NpOSe (P4/nmm); PBEsol+SOC; largest atomic spin magnetic moment 2.802 μB; largest magnitude of the atomic orbital moment μL 2.422 μB
Ta3Mo4 (I4/mmm), (001) surface plane, 11.2 Å film; r2SCAN; electronic density of states near the Fermi level (within about 0.2 eV) 1.530 states/eV per atom
Ge3Si3C8 (R3m); PET-OMAD-S (machine-learned potential); elastic stiffness constant C44 146.9 GPa; Poisson's ratio νH in the Hill approximation 0.183; calculated Vickers hardness (empirical relation) 24.63 GPa
Sc3Ni8Sn (Cm), neutral Sc-on-Ni antisite defect (site 2 of 4), 36-atom cell; HISS; electronic density of states near the Fermi level (within about 0.4 eV) 0.478 states/eV per atom